Calculated properties

Within r²SCAN+rVV10 with PBEsol's Born charges and ε∞, a rutile TiO2 supercell of 16 formula units containing 1 titanium vacancy and 4 P substituting for Ti (lowest-energy configuration found, relaxed to zero stress, space group P1, ideal rutile axes with a ≤ b, single domain at 0 K and constant strain) (remark: this method missed its lab check; the rutile cell can't hold a distortion that may lower it; the cell is polar, so this may be a frozen ferroelectric's response; undoped rutile TiO2 comes out much too soft) is found to have a lowest principal static permittivity of 21.1, a middle principal static permittivity of 35.2 and a highest principal static permittivity of 48.6.
Within PBEsol, KNbO3 in its perovskite form ((111) film at +2% biaxial strain, space group Cm, pseudocubic axes a ≤ b ≤ c, single domain at 0 K and fixed strain) (remark: the same calculation in r2SCAN+rVV10 missed its lab check; the cell is polar, so this may be a frozen ferroelectric's response) is found to have a lowest principal static permittivity of 21.5, a middle principal static permittivity of 33.8 and a highest principal static permittivity of 37.9.
Within r²SCAN+rVV10 with PBEsol's Born charges and ε∞, perovskite SrZrO3 with Sr partly replaced by 1 La and 1 K in 8 formula units (lowest-energy configuration found, zero stress, space group Pm, pseudocubic axes a ≤ b ≤ c, single-domain response at 0 K and constant strain) (remark: this method missed its lab check; the cell is polar, so this may be a frozen ferroelectric's response) is found to have a lowest principal static permittivity of 30.5, a middle principal static permittivity of 34.1 and a highest principal static permittivity of 36.0.